Formula, Symmetry, Method, Remark, Formation enthalpy [eV/atom]
Bi6O8Te, R-3, LAK, doubtful: it includes the strain energy of another functional's geometry, -1.21